Calculated properties

the reaction Ru(Me-amd)2(CO)2* → Ru(Me-amd)2(CO)* + CO* on Ru(0001) precovered with 1.9 Me-amd per nm² (1.59 nm² cell, Me-amd: N,N'-dimethylacetamidinate) was studied in r²SCAN+rVV10//rev-vdW-DF2 (remark: the same calculation in rev-vdW-DF2 missed its lab check on clean surfaces' barriers; no saddle, as the path falls straight to the products), where its forward barrier on the proposed reaction coordinate, measured from the adsorbed reactant equals 0.03 eV and its E_max of the proposed path vs. gas-phase reactant equals -4.21 eV.
Within rev-vdW-DF2, IrCl(CO)3 adsorbed on Si-terminated IrSi(011) (axes b < a < c) precovered with 19.1 Ir per nm² (1.57 nm² cell) (remark: an adsorbed state may be short-lived; it may split as it lands) is found to have an adsorbate net charge from Bader charge analysis of -0.39 e, an adsorption-induced work function shift Δφ of 0.26 eV and an ω_max of the adsorbate (harmonic) of 2034 cm^-1.
Within rev-vdW-DF2, an ordered monolayer of the phosphonic acid C2H7O3P (R-PO(OH)2 → RPO3H* + ½ H2, R = ethyl) on unmodified iridium (111) (packing density 4.49 molecules/nm², 2 per supercell) (remark: this kind of calculation missed its lab check; such changes were mostly too negative) is found to have a WF shift vs. uncoated substrate of -2.44 eV.
Within r²SCAN with HSE06 band edges, interstitial Mg in Ga3AlP4 (space group P-43m) (an ordered alloy, with the pure elements as reservoirs) (remark: a lower state may be missing; not checked against measurements) is found to have a defect formation energy with E_F halfway between the VBM and CBM of 1.60 eV and a lowest-formation-energy charge state at midgap of 2 e.
The etch step *OH + *OH → *O + H2O(g) (H2O forming from OH and a neighbouring OH; once the site has reacted with 2 HCl) on pristine RuO2(110) surface (in-plane supercell area: 1.18 nm2) was studied in RPBE//r²SCAN+rVV10 (remark: not checked against measurements; its electronic state is in doubt; other bonds change too; r2SCAN+rVV10's magnetism here may be an artefact; the initial surface may have a lower form), where its energy change of the step to separated products, at the best site found equals 1.07 eV.
Within ωB97M-V/SMD//B3LYP-D4, the first transition state in the aqueous cleavage of the Si-Si bond of Si(OH)3-Si(OH)3 (a cluster model of silicon) by F⁻ (3 further explicit waters, etchant at 1 mol/L, associative path; at this point: Si-F forms) is found to have a Wiberg bond index (WBI) for the Si-Si bond to the departing group of 0.80, a partial charge on the central Si from IAO population analysis of 1.43 e, a charge of the departing Si atom in the intrinsic atomic orbital basis of 1.45 e and a WBI of the forming Si–F bond of 0.23.
gaseous SnMe3(GeH3) (name: (germyl)trimethyltin) was studied in binary-encounter-Bethe (BEB) theory on G0W0 levels//ωB97X-D3(BJ) (remark: not checked against measurements), where its total ionisation cross section σ_ion for 70 eV electrons equals 19.2 Å², its total ionisation cross section σ_ion for 100 eV electrons equals 17.9 Å², its total ionisation cross section σ_ion for 200 eV electrons equals 13.5 Å², its total ionisation cross section σ_ion for 500 eV electrons equals 7.55 Å² and its total ionisation cross section σ_ion for 1000 eV electrons equals 4.49 Å².
Within RPBE ΔSCF on r²SCAN+rVV10 geometries, a C atom (bonded to 3 H and C; one of 4 alike) of intact adsorbed Zr(NEtMe)4 on bare Pnma-NiSi(010) (shortest cell edge along b) (coverage = 0.44/nm2) (remark: not checked against measurements; the thin slab distorts; the surface is metastable, as it has a lower form; partly dissociated, with a bond stretched by over 18%) is found to have a core-level C 1s binding-energy shift (relative to C bonded to 3 H and C in gaseous Zr(NEtMe)4, after adding the adsorbate-free surface's work function) of -0.86 eV.
Within HSE06 on r²SCAN geometries, an O atom (bonded to 2 In and 1 Ga; to 3 In and 1 Ga without the defect; 3.14 Å from the defect) at an O vacancy with one H 3.1 Å away (charge -1; as H on metal; the missing O was bonded to 1 In, 2 Ga and 1 Zn; the metals nearest to the vacant site are Zn at 1.6 Å, In at 2.0 Å, Ga at 2.3 Å, In at 3.2 Å and Ga at 3.4 Å) in low-density a-InGaZnO4 (ρ = 5.24 g/cm³) (remark: such values missed their lab check; a learned potential made the glass; it may ionize in a larger cell; metals trap two of the electrons, and in HSE06 such forms are almost never as stable as charge +1) is found to have a ¹⁷O quadrupolar coupling constant C_Q of 4.57 MHz.
the insertion reaction NbF5 + SiHCl → Nb(SiHClF)F4 in the gas phase was studied in PBE0-D3(BJ)//ωB97X-D3(BJ) (remark: the same calculation in ωB97M-V missed its lab check on transition metals' reaction enthalpies), where its ΔH of reaction at 298 K equals -172.9 kJ/mol.
A Sc–Si defect pair (Sc_Hf–Si_Hf) in polar orthorhombic hafnium(IV) oxide (space group Pca21) (charge -2, spin 1/2, about C1 symmetry, nucleus: O with 1 Si at 1.70 Å and 2 Hf at 2.09 to 2.24 Å, 1.7 Å from the atom with the most spin) was studied in HSE (remark: the electron may be partly the host's own; the sign means little, as η is near 1), where its ¹⁷O quadrupole coupling constant equals -3.57 MHz and its electric field gradient asymmetry parameter equals 0.96.
Within RPBE, Al diffusion along the coincidence interface between Cu (111) and Ru (0001) (13:12 coincidence cell, rotation angle 16.1°, Ru strained by -2.7% and -2.7%) (remark: the same calculation in r2SCAN missed its lab check; an idealized interface) is found to have a substitutional aluminum energy relative to the most stable aluminum state there of 0.00 eV, a ΔE(Al_Cu–V_Cu) vs. the lowest-energy Al configuration there of 0.72 eV and an energy of the Al interstitial/interstitialcy relative to the lowest-energy Al configuration there of 1.68 eV.
A C atom (in C5H3F6O2; bonded to 3 F and C; one of 2 alike) of reacted hexafluoroacetylacetone (enol) (turned into C5H3F6O2 (with H from the slab, on Si)) on hydrogen-passivated Si(110) surface with one H per outermost Si atom (coverage = 0.80/nm2) was studied in r²SCAN+rVV10 (remark: other products may be lower), where its shortest C-F bond distance equals 1.34 angstrom, its d_max(C–F) equals 1.35 angstrom, its d(C–C) equals 1.53 angstrom and its height h above the top non-H atom of the adsorbate-free slab equals 3.6 angstrom.
polar Pca2₁ ZrO2 with cation-site Sc and anion-site Cl fractions of 3.12% and 1.56% respectively (0 GPa, one Zr31ScO63Cl quasirandom supercell, spatially uniform +P to −P switching, cross-plane oxygen motion through Pbcm) was studied in GGA-PBEsol (remark: not checked against measurements), where its transition-state energy for polarization switching, relative to the initial polar state equals 119.8 meV per formula unit, its energy of the polarization-reversed state with respect to the starting state, for a fixed dopant arrangement equals 0.0 meV per formula unit and its half of the polarisation reversal 2P_s along the c-axis equals 63.9 μC cm⁻².
The band of the bend of OH bonded to Hf (the higher in wavenumber of 2 such; one mode per cell) at the reacting site after the step Hf-O-H* + SiMe3(NMe2) → Hf-O-SiMe3* + HNMe2 (earlier: HfCl4 binds at O-H and loses Cl as HCl, then H2O replaces the grafted group's Cl with OH, releasing HCl (three times)) on (101)-oriented alpha-cristobalite SiO2 with 4.9 Q3 Si-OH surface sites per nm² (slab model with a cell area of 1.6 nm²) was studied in GGA-PBEsol (remark: not checked against measurements; another conformer than in r2SCAN+rVV10; a dipole slope is far from the other methods'; the product may have lower forms; less sure, as it couples to atoms that were held; rough, from few k-points), where its integrated IR absorption intensity per cell, summed over both in-plane polarisations equals 160 km/mol.
the aqueous oxidation of the Si-Sb bond of SiH2(OH)-SbH2 (a cluster model of antimony-doped silicon) by H2SO5 (3 additional explicit waters, 1 M preassociated etchant, alternative (not the lowest) path, multistep oxidation) was studied in r²SCAN-D4/SMD//B3LYP-D4 (remark: this method missed its lab check), where its largest free energy barrier at 25 °C measured from the reactants or any preceding minimum equals 36.1 kJ/mol.
The etch step (*N)SiF3 + HF(g) → *NH + SiF4(g) (HF breaking the last Si-N back bond; once the site has reacted with 2 HF; the site also has a dative bond to *NH2) on β-Si3N4(10-10) surface with 4.5 NH2 groups and 4.5 NH groups per nm² (lateral cell size: 1.32 nm²) was studied in r²SCAN+rVV10, where its vacuum-aligned HOMO level of the starting slab equals -4.98 eV, its lowest unoccupied orbital energy of the initial slab on the absolute vacuum scale equals -0.89 eV and its μ_⊥(TS) − μ_⊥(initial surface) per cell, positive toward the vacuum equals -0.22 e Å.
InMe3 adsorbed on fluorinated rutile GeO2(110), with 5.6 terminal F and 5.6 bridging F per nm² (coverage 0.93 × 10¹⁴ cm⁻², molecular state) was studied in r²SCAN+rVV10 (remark: partly dissociated, with a bond stretched by over 18%; the gap nearly closes, so it's sensitive to the cell and method; at best metastable, as a reacted form is lower in r2SCAN+rVV10), where its shortest In_ads–F_surf bond distance equals 2.26 angstrom, its largest change in indium-carbon bond length on adsorption equals 0.559 angstrom and its largest change in carbon-hydrogen bond length on adsorption equals -0.011 angstrom.
Within ωB97M-V//ωB97X-D3(BJ), the gas-phase dissociative electron attachment e⁻ + V(NtBu)F3 → VF3 + NtBu⁻ (remark: not checked against measurements) is found to have a 0 K thermochemical threshold energy of 3.08 eV.
the antipolar Pbca phase of HfO2 with Y and P substituted on 6.25% and 6.25% of the cation sites, respectively (zero pressure, one Hf28Y2P2O64 SQS) was studied in r²SCAN+rVV10, where its mean Bader net atomic charge on yttrium equals 2.26 e, its mean Bader net atomic charge on hafnium equals 2.73 e, its mean Bader net atomic charge on phosphorus equals 3.85 e and its mean Bader net atomic charge on oxygen equals -1.38 e.
the reaction COOH* → CO* + OH* on Hf/N-terminated HfN(100) was studied in rev-vdW-DF2, where its transition-state C–O bond length for the bond being broken equals 1.51 angstrom, its magnitude of the TS imaginary frequency with the slab atoms held fixed equals 57 cm^-1, its net Bader charge on the adsorbate in the activated complex equals -0.87 e and its zero-point energy contribution to the forward activation barrier equals -0.05 eV.
Within PBEsol on HSE06 geometries, a Ca–Mg defect pair (Ca_Al–Mg_Al) in alpha-aluminum(III) oxide (charge -1, spin 1/2, about C1 symmetry, nucleus: Al with 6 O at 1.85 to 1.98 Å, 2.8 Å from the atom with the most spin) (remark: the isotropic part lacks core polarization) is found to have an isotropic ²⁷Al HFCC of -10.4 MHz and a b(²⁷Al) = (A_∥ − A_iso)/2 of 0.64 MHz.
An ordered monolayer of C6H6O (R-OH → RO* + H*, R = phenyl, H* on a surface anion) on clean GaN(10-10) (packing density 4.06 molecules/nm², 2 per supercell) was studied in rev-vdW-DF2 (remark: this kind of calculation missed its lab check; such tilts were far too large), where its mean polar angle of the tail axes w.r.t. the surface normal equals 46.5 deg.
Within r²SCAN molecular dynamics, the P primary knock-on atom (PKA) in cubic gallium monophosphide (space group F-43m) (E_PKA = 11.9 eV, single run, coordination 4 Ga, 144-atom box, 0 K, recoil angle ≈3° to [111] and 68° to a PKA-to-neighbor bond vector, impact parameter b = 2.0 Å for Ga 4.0 Å ahead) is found to have a potential energy relative to the perfect crystal at 38.09 fs of 9.29 eV, a potential energy relative to the perfect crystal at 57.17 fs of 10.34 eV, a potential energy relative to the perfect crystal at 87.17 fs of 10.20 eV, a potential energy relative to the perfect crystal at 128.91 fs of 10.41 eV, a potential energy relative to the perfect crystal at 196.74 fs of 10.24 eV and a potential energy relative to the perfect crystal at 290.66 fs of 9.74 eV.